CsNb2O5 (Pnma) / r2SCAN / shear modulus μ: 31 GPa / Young's modulus (Y): 80 GPa
CsBa2ReO6 (P2_1/c) / r2SCAN / shear modulus μ: 25 GPa / Young's modulus (Y): 68 GPa
PbCu7W8O32 (C2) / r2SCAN+U / shear modulus μ: 37 GPa / Young's modulus (Y): 101 GPa
Ga2Ta3W3N9 (P31m) / r2SCAN / shear modulus μ: 78 GPa / Young's modulus (Y): 200 GPa
Cd6Te5S (P-421m) / r2SCAN+rVV10 / shear modulus μ: 14 GPa / Young's modulus (Y): 38 GPa
La3Bi5O8I4Cl4 (Cmm2) / r2SCAN+rVV10 / shear modulus μ: 27 GPa / Young's modulus (Y): 66 GPa
KBaScMoO6 (F-43m) / r2SCAN / shear modulus μ: 97 GPa / Young's modulus (Y): 241 GPa
AcWN3 (R3c) / r2SCAN+rVV10 / shear modulus μ: 79 GPa / Young's modulus (Y): 207 GPa
LaCeNiCu2 (Cmcm) / PBEsol / shear modulus μ: 17 GPa / Young's modulus (Y): 47 GPa
Hf2N2Po (P6_3/mmc) / r2SCAN / shear modulus μ: 61 GPa / Young's modulus (Y): 158 GPa
SrTe2 (I4/mcm) / r2SCAN+rVV10 / shear modulus μ: 23 GPa / Young's modulus (Y): 57 GPa
Ni9As8 (Fm-3m) / r2SCAN+rVV10 / shear modulus μ: 51 GPa / Young's modulus (Y): 134 GPa
Y3NiSi3 (Imm2) / r2SCAN / shear modulus μ: 57 GPa / Young's modulus (Y): 142 GPa
K2NiCu4F2 (P4/nmm) / r2SCAN / shear modulus μ: 18 GPa / Young's modulus (Y): 47 GPa
Na2La2Ag(BO3)3 (Ima2) / r2SCAN / shear modulus μ: 36 GPa / Young's modulus (Y): 94 GPa
WMoNi2P4 (Pmmn) / r2SCAN / shear modulus μ: 119 GPa / Young's modulus (Y): 299 GPa
Sc4Cu3Ag (Im-3m) / r2SCAN / shear modulus μ: 41 GPa / Young's modulus (Y): 108 GPa
LiMgSb (P4_2/mmc) / r2SCAN+rVV10 / shear modulus μ: 29 GPa / Young's modulus (Y): 71 GPa
BaGdNi4Si4 (P4/mmm) / r2SCAN / shear modulus μ: 48 GPa / Young's modulus (Y): 122 GPa
BaW30Al4Ge2B32 (Cmmm) / r2SCAN / shear modulus μ: 135 GPa / Young's modulus (Y): 332 GPa
Zn3WO6 (C2/c) / r2SCAN+rVV10 / shear modulus μ: 53 GPa / Young's modulus (Y): 141 GPa
MgZr2Cu2 (P4/mbm) / PBEsol / shear modulus μ: 39 GPa / Young's modulus (Y): 105 GPa
Ni2GeAs (P-6m2) / r2SCAN / shear modulus μ: 57 GPa / Young's modulus (Y): 153 GPa
Ca3Sc2Sn3 (P63/mcm) / r2SCAN / shear modulus μ: 32 GPa / Young's modulus (Y): 79 GPa
MgF2 (magnesium fluoride) (P-31m) / r2SCAN / shear modulus μ: 57 GPa / Young's modulus (Y): 144 GPa [measured: MgF2 (P42/mnm): Young's modulus 142 GPa (293 K); MgF2 (tetragonal, P42/mnm): shear modulus 54.66 GPa]
In4SnTe4 (Pa-3) / r2SCAN+rVV10 / shear modulus μ: 12 GPa / Young's modulus (Y): 30 GPa
La2NiN (Cmcm) / r2SCAN / shear modulus μ: 36 GPa / Young's modulus (Y): 94 GPa
Ti3O (P-31c) / r2SCAN / shear modulus μ: 53 GPa / Young's modulus (Y): 144 GPa
AgMgInTe3 (C222_1) / r2SCAN+rVV10 / shear modulus μ: 13 GPa / Young's modulus (Y): 36 GPa
YCoSi (P4/nmm) / r2SCAN / shear modulus μ: 61 GPa / Young's modulus (Y): 152 GPa
ZrSiBi (P4/nmm) / r2SCAN+rVV10 / shear modulus μ: 77 GPa / Young's modulus (Y): 185 GPa
CsPaO3 (Pm-3m) / r2SCAN+rVV10 / shear modulus μ: 74 GPa / Young's modulus (Y): 191 GPa